NiBi2O6 [Pnnm]
functional: DFT (PBEsol)
density of states within about 0.4 eV of the Fermi level: 0.295 states/eV per atom

La5SnGe2 [Fmmm], neutral Sn vacancy, 32-atom cell, from the pure elements
functional: r2SCAN meta-GGA
defect formation energy: 3.52 eV